Calculated properties

| crystal | case | functional | remark | result |
|---|---|---|---|---|
| V_O–N complex near the a-La2O3/a-SiO2 interface | depth in a-La2O3 = 1.8 Å, relative to interface 1 | DFT-r2SCAN | one site in one model; the defect moves or rebonds away from this site; a lower structure may be missing; the passivant doesn't stay bonded at the defect; an unsure charge correction; its depth differs with its charge; not checked against measurements | detachment energy of nitrogen as a free atom when the Fermi level lies at the valence band edge of amorphous La2O3 6.38 eV |
| V_O–N complex near the a-HfO2/a-InGa3Zn2O8 interface | depth in a-InGa3Zn2O8 = 1.4 Å, relative to interface 1 | HISS | one site in one model; includes a wider rearrangement of the stack; a lower state of another sort isn't counted; a lower structure may be missing; the passivant doesn't stay bonded at the defect; its depth differs with its charge; not checked against measurements | detachment energy of nitrogen as a free atom when the Fermi level lies at the valence band edge of amorphous InGa3Zn2O8 11.50 eV; energy gain on capture of a free N atom (positive if bound), Fermi level at the centre of the a-InGa3Zn2O8 gap 5.78 eV |